Calculated properties

We ran r²SCAN on W substituting for Co at the coincidence interface of Si-terminated CoSi2(111) with Ru(0001) (one solute atom per 0.86 nm², matched at 7:13 surface cells, rotated by 5.2°, Ru strained by 2% and 2%) (remark: not checked against measurements; an idealized interface, with no sites tried inside the Ru; the conductor would break within itself first) and found that its free-surface segregation energy from its most stable form, off the lattice sites beside an empty Co site, in bulk CoSi2 (negative if bound) (solute on the CoSi2 fracture surface) is -0.82 eV.